Simulation summary

With a mean-field microkinetic model on rev-vdW-DF2 (worse than guessing on published processes), we obtain for thermal ALD of MoSi2 on Mo/Si-terminated tetragonal MoSi2(110) from MoH2Cp2, then SiHCl3, then H2 (doses: 10 Pa for 2 s then 100 Pa for 10 s then 100 Pa for 10 s, with 5 s purges) (remark: this model missed its lab check; the precursor already loosens a ligand as it lands; the model has no sink for the precursor's carbon, so any that stays limits growth; some by-products' volatility is assumed; no growth of MoSi2, with solid C favoured; that may be false, as this functional puts deposition too far uphill) a net growth per cycle (GPC) of Mo at 200 °C of 0.00 atoms/nm², a net growth per cycle (GPC) of Si at 200 °C of 0.00 atoms/nm², a net growth per cycle (GPC) of Mo at 300 °C of 0.00 atoms/nm², a net growth per cycle (GPC) of Si at 300 °C of 0.00 atoms/nm², a net growth per cycle (GPC) of Mo at 400 °C of 0.00 atoms/nm² and a net growth per cycle (GPC) of Si at 400 °C of 0.00 atoms/nm².

With a mean-field microkinetic model on RPBE//rev-vdW-DF2 (worse than guessing on published processes), we obtain for deposition of molybdenum on Mo(111) by thermal ALD cycles of MoO2(CH3COCHCOCH3)2/H2 (doses: 10 Pa for 2 s then 100 Pa for 10 s, with 5 s purges, acac: acetylacetonate) (remark: this model missed its lab check; the precursor already loosens a ligand as it lands; the model has no sink for the precursor's carbon, so any that stays limits growth; no growth of Mo, with solid Mo2C favoured; that may be false, as this functional puts deposition too far uphill) a net growth per cycle (GPC) of Mo at 200 °C of 0.00 atoms/nm² and a net growth per cycle (GPC) of Mo at 400 °C of 0.00 atoms/nm².